Calculated properties

Compound; Space group; Case; observed; Theory; Remark; Result
chalcopyrite ZnGeP2; I-42d; -; formation enthalpy -96.7 kJ/mol, or -0.251 eV/atom; GGA-PBEsol; -; formation energy -0.21 eV atom⁻¹
Zn3InAl; P63mc; -; -; PET-OMat-S (machine-learned potential); -; average volume per atom 18.2 Å³ per atom
Co2InGe2; C2/m; -; -; HSE; -; average volume per atom 14.9 Å³ per atom
NbO; Pm-3m; +2% biaxial strain in the (110) plane; -; GGA-PBEsol; -; "near-Fermi-level density of states (DOS, window half-width ≈ 0.2 eV) 0.402 states/eV per atom; strain energy Es 14.56 meV atom⁻¹; mean in-plane stress (negative in compression) 9.282 GPa"
Cu2InScO4; P2/m; -; -; vdW-DF-C09; -; calculated min. direct gap 1.337 eV
t-ZrO2; -; at 20 GPa; ZrO2 (tetragonal, P42/nmc) at ambient pressure: band gap 5.8 eV; GLLB-SC; -; calculated electronic band gap 7.13 eV
SrCaSc4O8; F-43m; -; -; HSE; -; calculated min. direct gap 5.783 eV
C2Cl4S2; P21/c; -; -; HSE06+D3(BJ); without LO-TO splitting; maximum zone-center phonon frequency (no LO-TO splitting) 886 cm^-1
HfWZr2C4; Pmmm; -; -; PET-OMat-S (machine-learned potential); without LO-TO splitting; maximum zone-center phonon frequency (no LO-TO splitting) 667 cm^-1
Al2Ga2SnAs2Se; C2; -; -; r²SCAN; doubtful; hole effective mass mh* harmonically averaged over directions 0.249 m_e
V2SSe2Te; P3m1; -; -; TM; doubtful: it includes the strain energy of another functional's geometry; formation energy -0.71 eV atom⁻¹
LaH2I; P-3m1; +5.4% [11-20]/[0001] shear strain; -; HSE06+D3; -; wavenumber of the lowest-lying optical phonon at the Brillouin zone centre (negative if imaginary) 31.45 cm^-1